Computed values

1. 4H-SiC (P63mc), point defect Rh_Si, on the 2b site with 4 C neighbours at a mean 1.89 Å: DFT-HSE06 dNN(Rh–C) at q = -2 2.07 Å, displacement of Rh from the lattice site in charge state -2 0.01 Å